Computed values

| Compound | Case | Theory | Remark | Result |
|---|---|---|---|---|
| gaseous Sn(SiCl3)Cl3 | name: trichloro(trichlorosilyl)tin | ωB97M-V//ωB97X-D3(BJ) | - | ΔE_relax (cation, neutral geometry → cation geometry) -0.73 eV; ΔE_relax (anion, neutral geometry → anion geometry) -1.48 eV |
| gaseous GeH(OMe) | name: hydrido(methoxo)germanium | ωB97M-V//ωB97X-D3(BJ) | - | ΔE_relax (cation, neutral geometry → cation geometry) -0.55 eV; ΔE_relax (anion, neutral geometry → anion geometry) -0.16 eV |
| gaseous AlCl(OH2) | name: aquachloroaluminium | ωB97M-V//ωB97X-D3(BJ) | - | ΔE_relax (cation, neutral geometry → cation geometry) -0.78 eV |
| gaseous AlCl(OSiH3) | name: chloro(siloxo)aluminium | ωB97M-V//ωB97X-D3(BJ) | - | ΔE_relax (cation, neutral geometry → cation geometry) -1.15 eV; ΔE_relax (anion, neutral geometry → anion geometry) -0.56 eV |
| gaseous Os(OH)2 | name: dihydroxoosmium | ωB97M-V//ωB97X-D3(BJ) | a ground state's spin is unsure; not a one-electron transition, so may not be a spectrum's first strong band | ΔE_relax (cation, neutral geometry → cation geometry) -0.36 eV |
| gaseous GeCl3(NHMe) | name: trichloro(methylamino)germane | ωB97M-V//ωB97X-D3(BJ) | - | ΔE_relax (cation, neutral geometry → cation geometry) -0.75 eV |
| gaseous Ir(SiH3) | name: (silyl)iridium | ωB97M-V//ωB97X-D3(BJ) | - | change in cation energy upon geometry optimization from the neutral structure (cation rearranges) -1.77 eV; ΔE_relax (anion, neutral geometry → anion geometry) -0.12 eV |
| gaseous PtBr2(CO)2 | name: dibromodicarbonylplatinum | ωB97M-V//ωB97X-D3(BJ) | - | ΔE_relax (cation, neutral geometry → cation geometry) -0.59 eV; ΔE_relax (anion, neutral geometry → anion geometry) -0.90 eV |
| gaseous RuH(CO)4 | name: tetracarbonylhydridoruthenium | ωB97M-V//ωB97X-D3(BJ) | - | ΔE_relax (cation, neutral geometry → cation geometry) -0.97 eV; ΔE_relax (anion, neutral geometry → anion geometry) -0.55 eV |
| gaseous Mo(C2H4)(CO)4 | name: tetracarbonyl(ethylene)molybdenum | ωB97M-V//ωB97X-D3(BJ) | - | ΔE_relax (cation, neutral geometry → cation geometry) -0.33 eV; ΔE_relax (anion, neutral geometry → anion geometry) -0.42 eV |
| gaseous GaMe(NHtBu) | name: (tert-butylamido)(methyl)gallium | ωB97M-V//ωB97X-D3(BJ) | - | ΔE_relax (cation, neutral geometry → cation geometry) -1.41 eV; ΔE_relax (anion, neutral geometry → anion geometry) -0.43 eV |
| gaseous Ga(OiPr) | name: isopropoxogallium | ωB97M-V//ωB97X-D3(BJ) | - | ΔE_relax (cation, neutral geometry → cation geometry) -0.21 eV |
| gaseous MoCp2F2 | name: bis(cyclopentadienyl)difluoromolybdenum | ωB97M-V//ωB97X-D3(BJ) | - | ΔE_relax (cation, neutral geometry → cation geometry) -0.35 eV |
| gaseous Ge(SiCl3)Cl3 | name: trichloro(trichlorosilyl)germane | ωB97M-V//ωB97X-D3(BJ) | - | ΔE_relax (cation, neutral geometry → cation geometry) -0.73 eV; ΔE_relax (anion, neutral geometry → anion geometry) -1.48 eV |
| gaseous Zn(OSiMe3) | name: (trimethylsiloxo)zinc | ωB97M-V//ωB97X-D3(BJ) | - | change in cation energy upon geometry optimization from the neutral structure (cation rearranges) -2.54 eV; ΔE_relax (anion, neutral geometry → anion geometry) -0.25 eV |
| gaseous AsH2(SiMe3) | name: (trimethylsilyl)arsine | ωB97M-V//ωB97X-D3(BJ) | - | ΔE_relax (cation, neutral geometry → cation geometry) -0.76 eV |